DFT results

HfZrO4 [Pc], Ti on Hf's site next to Y on Zr's site, polar orthorhombic phase, Hf and Zr in alternate (001) planes, charge 0, spin 1/2, about C1 symmetry, nucleus: Hf with 7 O at 2.09 to 2.25 Å, 2.11 Å from the atom with the most spin
functional: hybrid DFT (HSE06)
remark: hardly checked against measurements for such a metal; a lower, rearranged state exists; the isotropic part lacks core polarization
Hf-177 isotropic HFCC: -14.0 MHz
axial part (A∥ − A_iso)/2 of the ¹⁷⁷Hf hyperfine tensor: -0.39 MHz

monoclinic hafnia, defect pair of Hf-site Sc and Hf-site W (Sc_Hf–W_Hf), charge 0, spin 1/2, about C1 symmetry, nucleus: Hf with 7 O at 2.04 to 2.29 Å, 3.39 Å from the atom with the most spin
functional: PBEsol on HSE06 geometries
remark: hardly checked against measurements for such a metal; the isotropic part lacks core polarization
Hf-177 isotropic HFCC: 6.11 MHz
axial part (A∥ − A_iso)/2 of the ¹⁷⁷Hf hyperfine tensor: 0.90 MHz

hafnon (hafnium orthosilicate), defect pair of O-site N and Si-site P (N_O–P_Si), charge +1, spin 1/2, about Cs symmetry, nucleus: Hf with 7 O at 2.11 to 2.42 Å and 1 N at 2.32 Å, 2.32 Å from the atom with the most spin
functional: DD-PBE0 on HSE06 geometries
remark: the isotropic part lacks core polarization
Hf-177 isotropic HFCC: -14.9 MHz
axial part (A∥ − A_iso)/2 of the ¹⁷⁷Hf hyperfine tensor: -0.60 MHz